Ba3RuSb2O6 [P-3m1] / MACE-MPA-0 (machine-learned potential) / ΔH_f: -1.7 eV atom⁻¹
RuPdSb [F-43m] / PET-OMAD-S (machine-learned potential) / bulk elastic modulus: 161 GPa
tetragonal HfSi2Ti2 [P4/mbm], neutral C interstitial defect (C_i), 30 atoms per supercell, pure elements as reference / PBEsol / defect formation energy: 0.1 eV
cubic Cd5Mg3Si4 [P-43m] / PET-OMAD-S (machine-learned potential) / bulk elastic modulus: 61 GPa
tetragonal Co2GeV [I4/mmm] / PBEsol+DMFT / computed E_g: 0.0 eV
CdSnWO6 [P42nm], (100) surface, 4.8 Å film / GAM / E_vac − E_CBM: 4.5 eV
orthorhombic MoO8TiV2 [Immm] / HSE06 / D(E) averaged from about 0.4 eV below to about 0.4 eV above E_F: 0.044 states/eV per atom / spin polarisation near the Fermi level: 99.93 % / max. atomic spin moment m_s: 1.248 μ_B
monoclinic Al2AsGa2P3 [Pm], neutral As vacancy (VAs), 32-atom host supercell / PBEsol+D3(BJ) (remark: doubtful: the moment doesn't fit the electron count, so bands are partly filled on this k-mesh) / computed largest spacing between adjacent energy levels near the Fermi level: 0.671 eV / computed HOMO-LUMO gap: 0.000 eV
orthorhombic IrLa3O7 [Cmcm] / r²SCAN / ΔH_f: -2.9 eV atom⁻¹
orthorhombic B2PTa5 [Fmmm] / PBEsol / D(E) averaged from about 0.4 eV below to about 0.4 eV above E_F: 0.218 states/eV per atom
orthorhombic GeO8SiSr4 [F222] / r²SCAN / Sr2GeO4–Sr2SiO4 mixing energy (Fddd endmembers as reference): 3.596 meV per atom
monoclinic AsHSr [P2_1/m], Si dopant on an As site (SiAs), 1 of 16 replaced / HSE06 / computed HOMO-LUMO gap: 0.553 eV / total spin moment per cell: 1 μ_B / max. atomic spin moment m_s: 0.206 μ_B
(100) tetragonal Al2AsIn3Sb4 surface [I-4m2], thickness t = 8.9 Å / HSE06 / E_vac − E_CBM: 3.9 eV
tetragonal O6RuSr2Ti [P4/mmm] / PBEsol / average volume per atom: 12 Å3/atom
(100) tetragonal Ga3LaPt surface [I4mm], thickness t = 6.5 Å / HSE06 (remark: doubtful: it includes the strain energy of another functional's geometry) / surface energy per unit area: 1.2 J/m2
orthorhombic MoO6TeZn [P2_12_12], 2D sheet, 2-layer stack / TM / ionisation energy: 7.8 eV